Crystal; Functional; Remark; Harmonic free energy of adsorption at 10 Pa (200 °C) [eV]; Harmonic free energy of adsorption at 10 Pa (300 °C) [eV]; Harmonic free energy of adsorption at 10 Pa (400 °C) [eV]
HI adspecies on the Al termination of Al3Ta(110); r2SCAN+rVV10//rev-vdW-DF2; "the same calculation in rev-vdW-DF2 missed its lab check on binding energies; some starts fell apart, so it may be short-lived"; 0.74; 0.95; 1.15